DFT results

[r2SCAN+rVV10] Al₂CdSb₂Te in P3m1, no. 156, neutral aluminum vacancy, Al-rich chemical potentials: formation energy = 3.01 eV